## 3C-SiC, Cr at an interstitial site (Cr_i)
r2SCAN with HSE06 band edges results
remark: a lower state may be missing; a further charge may be stable
q_max (stable charge states): 3 e
q_min (lowest stable charge state): 0.00 e